Computed values

## wurtzite ZnO with Cd on 8.33% of the cation sites, (0001) film at +2% biaxial strain, one quasi-random Zn44Cd4O48 cell
r2SCAN results
remark: not checked against measurements
longitudinal acoustic velocity along c (open circuit): 5.86 km s⁻¹

## wurtzite GaN with Mg on 12.5% of the cation sites and W on 4.17% of the cation sites, stress-free, one quasi-random Ga40Mg6W2N48 cell
r2SCAN+rVV10 results
remark: not checked against measurements
longitudinal acoustic velocity along c (open circuit): 7.52 km s⁻¹

## ZnO (wurtzite), Sc content 12.5% of cation sites, compensating cation vacancies 6.25% of cation sites, cell and ions relaxed to zero stress, single Zn$_{39}$Sc$_6$O$_{48}$ SQS cell
LDA results
remark: not checked against measurements
longitudinal acoustic velocity along c (open circuit): 5.79 km s⁻¹

## wurtzite GaN co-doped with Be (25% of cation sites) and Zr (25% of cation sites), cell and ions relaxed to zero stress, single Ga$_{24}$Be$_{12}$Zr$_{12}$N$_{48}$ SQS cell
HSE06 results
remark: not checked against measurements
longitudinal acoustic velocity along c (open circuit): 7.10 km s⁻¹